In4S4SeTe (Imm2) by DFT-r2SCAN (remark: doubtful) -> directionally averaged hole effective mass (harmonic mean) 3.022 m_e
GaKO2 (Pna2_1) by DFT-PBEsol (remark: doubtful) -> directionally averaged hole effective mass (harmonic mean) 4.626 m_e
LiFeHf2O6 (R3) by DFT-PBEsol (remark: doubtful) -> directionally averaged hole effective mass (harmonic mean) 3.212 m_e
SrCaBi4O8 (Cm) by DFT (LDA) (remark: doubtful) -> directionally averaged hole effective mass (harmonic mean) 1.885 m_e
AlGaSe3 (Cc) by DFT-HSE06 -> directionally averaged hole effective mass (harmonic mean) 0.540 m_e, mixing enthalpy with respect to I41md Ga2Se3 and I41md Al2Se3 1.592 meV/atom
BrCsI3OTa (P1) by r2SCAN+D3(BJ) -> directionally averaged hole effective mass (harmonic mean) 0.906 m_e, G_Hill 11.21 GPa, aggregate Young's modulus Y (VRH) 27.18 GPa, Voigt-Reuss-Hill Poisson ratio ν_VRH 0.213
At3KNa2 (P-3m1) by DFT-r2SCAN -> directionally averaged hole effective mass (harmonic mean) 0.771 m_e
Ag2Cl6RbY (R-3) by DFT-HSE06 (remark: doubtful) -> directionally averaged hole effective mass (harmonic mean) 2.981 m_e